orthorhombic AlCGd (space group Cmcm)
functional: DFT (r2SCAN)
density: 6.50 g/cc
formation energy ΔEcp relative to the most competing phases: 14 meV/atom
cohesive energy Ec: 5.51 eV per atom
DOS at EF: 0.12 per eV per atom

Li7Si3 (space group C2/m)
functional: DFT-PBE
density: 1.48 g/cc
formation energy ΔEcp relative to the most competing phases: 0 meV/atom
cohesive energy Ec: 2.76 eV per atom
DOS at EF: 0.14 per eV per atom

rhombohedral Al4CN3OSc (space group R3m)
functional: DFT (r2SCAN)
density: 3.41 g/cc
formation energy ΔEcp relative to the most competing phases: 8 meV/atom
cohesive energy Ec: 6.06 eV per atom

YBiTe3 (space group R3m)
functional: optB86b-vdW
density: 6.64 g/cc
formation energy ΔEcp relative to the most competing phases: 18 meV/atom
lab value: YBiTe3 (Bi2Te2S type, R-3m): density 6.78 g/cm³ (directly measured density)

orthorhombic VF3 (vanadium(III) fluoride) (space group Pnma)
functional: r²SCAN+U
density: 3.49 g/cc
formation energy ΔEcp relative to the most competing phases: -126 meV/atom
lab value: VF3 (R-3c): density 3392 kg/m³ (292 K)

triclinic C3Na2O7 (space group P-1)
functional: DFT-PBEsol
density: 1.78 g/cc

ZnRhIO6 (space group P312)
functional: DFT (r2SCAN)
density: 6.46 g/cc
formation energy ΔEcp relative to the most competing phases: 53 meV/atom
cohesive energy Ec: 3.56 eV per atom

orthorhombic CdMn2O3 (space group Immm)
functional: r²SCAN+U
density: 6.39 g/cc
formation energy ΔEcp relative to the most competing phases: 24 meV/atom